Simulation summary

A vacancy of Zn next to interstitial H in InGaZnO4 (space group P2/m) (Ga and Zn ordered in rows, charge 0, spin 1/2, about C1 symmetry) was studied in PBEsol on HSE06 geometries (remark: this charge is never the stable one), where its net spin on all the Ga atoms equals -0.01 electrons, its net spin on all the H atoms equals 0.00 electrons, its net spin on all the In atoms equals 0.00 electrons, its net spin on all the O atoms equals 0.97 electrons and its net spin on all the Zn atoms equals 0.04 electrons.
The reaction triazole → C2H2N3* + H* (by N-H scission; triazole = 1,2,4-triazole) on Ru (0001), bare (1.01 nm² supercell) was studied in optB88-vdW//r²SCAN+rVV10 (remark: r2SCAN+rVV10 missed its lab check on barriers), where its activation barrier (from the adsorbed state) equals 0.42 eV and its transition-state energy (relative to the separated reactants) equals -0.75 eV.
Within PBE0-D3(BJ)//ωB97X-D3(BJ), the gas-phase dissociative ionization e⁻ + Ni(CO)3(OH2) → Ni(CO)2(OH2)⁺ + CO + 2 e⁻ (remark: not checked against measurements; the double hybrid and the other functionals disagree) is found to have a thermochemical threshold energy at 0 K of 7.84 eV.
Within r²SCAN+rVV10, SiMe3(NMe2) adsorbed on α-cristobalite SiO2(101) with 4.9 single silanols per nm² (molecular adsorbate, areal density 0.61 nm⁻²) is found to have a deformation energy of the surface of 0.25 eV, a deformation energy of the adsorbate of 0.05 eV, an interaction energy of the deformed adsorbate and surface of -1.32 eV and a nonlocal dispersion term of the adsorption energy of -0.38 eV.